Computed values

Calculations on hexagonal CaMgAl [P-62m, no. 189] with HSEsol (remark: doubtful) yield a near-Fermi-level density of states (DOS, window half-width ≈ 0.2 eV) of 0.447 states/eV per atom.
With rSCAN, we obtain for tetragonal Ti5Zn [P4/mmm, no. 123] a near-Fermi-level density of states (DOS, window half-width ≈ 0.2 eV) of 1.312 states/eV per atom.
With DFT (PBEsol), we obtain for CuSi [Immm] (at 2.5 GPa) a near-Fermi-level density of states (DOS, window half-width ≈ 0.2 eV) of 0.255 states/eV per atom and an average v_F of 8.370 10⁵ m/s.
With optB88-vdW, we obtain for tetragonal Au4Si [I-42m, no. 121] (uniaxial [110] strain of -4.5%, laterally clamped) a near-Fermi-level density of states (DOS, window half-width ≈ 0.2 eV) of 0.121 states/eV per atom, an elastic strain energy of 15.48 meV atom⁻¹ and an axial stress under uniaxial loading (tensile positive) of -6.432 GPa.
Calculations on monoclinic InAu2Sb [Pm, no. 6] with DFT (PBEsol) yield a near-Fermi-level density of states (DOS, window half-width ≈ 0.2 eV) of 0.393 states/eV per atom and an average v_F of 9.046 10⁵ m/s.
Calculations on 1T-NbTe2 with rVV10 yield a near-Fermi-level density of states (DOS, window half-width ≈ 0.2 eV) of 0.720 states/eV per atom and an average v_F of 4.083 10⁵ m/s.
Calculations on rhombohedral Cd2AuZn3 [R-3m, no. 166] with HSE06 hybrid DFT yield a near-Fermi-level density of states (DOS, window half-width ≈ 0.2 eV) of 0.201 states/eV per atom.
With HISS+SOC, we obtain for Sc3GaO [Pm-3m] a near-Fermi-level density of states (DOS, window half-width ≈ 0.2 eV) of 0.511 states/eV per atom.
Calculations on CsCl-type RhAl (+2% isotropic strain within the (111) plane) with DFT-LDA yield a near-Fermi-level density of states (DOS, window half-width ≈ 0.2 eV) of 0.308 states/eV per atom, an average v_F of 5.241 10⁵ m/s, an elastic strain energy of 12.95 meV atom⁻¹ and a direction-averaged in-plane stress σ_ip (positive for tension) of 7.938 GPa.
With HSE06 hybrid DFT, we obtain for tetragonal Fr2WOCl5 [I4mm, no. 107] (pressurized to 4 GPa) a near-Fermi-level density of states (DOS, window half-width ≈ 0.2 eV) of 0.369 states/eV per atom.
With r2SCAN meta-GGA, we obtain for tetragonal Mg2Rh4ZnSi [P4/mmm, no. 123] a near-Fermi-level density of states (DOS, window half-width ≈ 0.2 eV) of 0.287 states/eV per atom.
Calculations on trigonal Ti3S4Te2 [P-3m1, no. 164] with rVV10 yield a near-Fermi-level density of states (DOS, window half-width ≈ 0.2 eV) of 0.435 states/eV per atom, a Hill-averaged shear modulus G_H of 21.34 GPa, a Young's modulus E in the Hill approximation of 53.84 GPa, an elastic constant C11 of 104.8 GPa, an elastic constant C12 of 28.62 GPa and an elastic constant C13 of 14.34 GPa.